Computed values

BiIrO4 in P21/c / r2SCAN / E_form: -1.01 eV/atom